DFT results

Formula, Space group, Method, Remark, Hole mobility at 300 K (mean over directions) [cm²/(V s)], Hole mobility at 300 K (in the basal plane) [cm²/(V s)], Hole mobility at 300 K (along c) [cm²/(V s)], "Hole mobility at 300 K (in the strained plane, on average) [cm²/(V s)]", Hole mobility at 300 K (normal to the strained plane) [cm²/(V s)]
InGa2AlP4, P-4m2, PBEsol on HSE06 bands + spin-orbit coupling, doubtful, 192.8, 204.6, 169.2, 204.6, 169.2